Al2Ti2GeO9 (C2/c); DD-RSH-CAM with spin-orbit coupling; theoretical difference between the lowest direct and fundamental band gaps (E_dir − E_g) in DD-RSH-CAM 0.01 eV
tungsten molybdenum selenide (WMoSe4) (Pmma); DD-RSH-CAM with spin-orbit coupling; theoretical difference between the lowest direct and fundamental band gaps (E_dir − E_g) in DD-RSH-CAM 0.13 eV
WSi2N4 (R3m); DD-RSH-CAM with spin-orbit coupling; theoretical difference between the lowest direct and fundamental band gaps (E_dir − E_g) in DD-RSH-CAM 0.09 eV
8H-silicon carbide; DD-RSH-CAM; theoretical difference between the lowest direct and fundamental band gaps (E_dir − E_g) in DD-RSH-CAM 1.20 eV
beryllium gallium fluoride (Be2GaF7) (R-3); DD-RSH-CAM with spin-orbit coupling; theoretical difference between the lowest direct and fundamental band gaps (E_dir − E_g) in DD-RSH-CAM 0.18 eV
chalcopyrite beryllium silicon nitride; DD-RSH-CAM; theoretical difference between the lowest direct and fundamental band gaps (E_dir − E_g) in DD-RSH-CAM 0.00 eV
Cs2SeO3 (P-3m1); DD-RSH-CAM with spin-orbit coupling; theoretical difference between the lowest direct and fundamental band gaps (E_dir − E_g) in DD-RSH-CAM 0.08 eV
Sr3HgHf2Zr2O12 (P1); DD-RSH-CAM with spin-orbit coupling; theoretical difference between the lowest direct and fundamental band gaps (E_dir − E_g) in DD-RSH-CAM 0.02 eV
Ga3AsSe3 (R3m); DD-RSH-CAM with spin-orbit coupling; theoretical difference between the lowest direct and fundamental band gaps (E_dir − E_g) in DD-RSH-CAM 0.07 eV
barium magnesium oxide (Ba2MgO3) (C2/c); DD-RSH-CAM with spin-orbit coupling; theoretical difference between the lowest direct and fundamental band gaps (E_dir − E_g) in DD-RSH-CAM 0.00 eV
barium zirconium sulfide (Ba3ZrS5) (P4/mmm); DD-RSH-CAM with spin-orbit coupling; theoretical difference between the lowest direct and fundamental band gaps (E_dir − E_g) in DD-RSH-CAM 0.19 eV
BaHfN2 (P4/nmm); DD-RSH-CAM with spin-orbit coupling; theoretical difference between the lowest direct and fundamental band gaps (E_dir − E_g) in DD-RSH-CAM 0.00 eV
magnesium gold indium sulfide (MgAuInS3) (R3m); DD-RSH-CAM with spin-orbit coupling; theoretical difference between the lowest direct and fundamental band gaps (E_dir − E_g) in DD-RSH-CAM 0.05 eV
Tl3SbS3 (R3m); DD-RSH-CAM with spin-orbit coupling; theoretical difference between the lowest direct and fundamental band gaps (E_dir − E_g) in DD-RSH-CAM 0.25 eV
LiVO3 (Cc); DD-RSH-CAM; theoretical difference between the lowest direct and fundamental band gaps (E_dir − E_g) in DD-RSH-CAM 0.01 eV
Bi2O3 (Fd-3m); DD-RSH-CAM with spin-orbit coupling; theoretical difference between the lowest direct and fundamental band gaps (E_dir − E_g) in DD-RSH-CAM 0.12 eV
aluminum niobium oxide (AlNb3O6) (P6322); DD-RSH-CAM with spin-orbit coupling; theoretical difference between the lowest direct and fundamental band gaps (E_dir − E_g) in DD-RSH-CAM 0.25 eV
GaHf2SbO8 (Immm); DD-RSH-CAM with spin-orbit coupling; theoretical difference between the lowest direct and fundamental band gaps (E_dir − E_g) in DD-RSH-CAM 0.00 eV
Sb2Br5Cl (P1); DD-RSH-CAM with spin-orbit coupling; theoretical difference between the lowest direct and fundamental band gaps (E_dir − E_g) in DD-RSH-CAM 0.00 eV
MgCd2GeTe2Se2 (R3m); DD-RSH-CAM with spin-orbit coupling; theoretical difference between the lowest direct and fundamental band gaps (E_dir − E_g) in DD-RSH-CAM 0.00 eV
potassium magnesium chloride (K6MgCl8) (I4/mmm); DD-RSH-CAM; theoretical difference between the lowest direct and fundamental band gaps (E_dir − E_g) in DD-RSH-CAM 0.38 eV
ZnSi2S (R3m); DD-RSH-CAM with spin-orbit coupling; theoretical difference between the lowest direct and fundamental band gaps (E_dir − E_g) in DD-RSH-CAM 0.52 eV
Al2O3 (aluminium oxide) (Cmc21); DD-RSH-CAM; theoretical difference between the lowest direct and fundamental band gaps (E_dir − E_g) in DD-RSH-CAM 0.00 eV
Ra2SiO4 (C2/m); DD-RSH-CAM with spin-orbit coupling; theoretical difference between the lowest direct and fundamental band gaps (E_dir − E_g) in DD-RSH-CAM 0.18 eV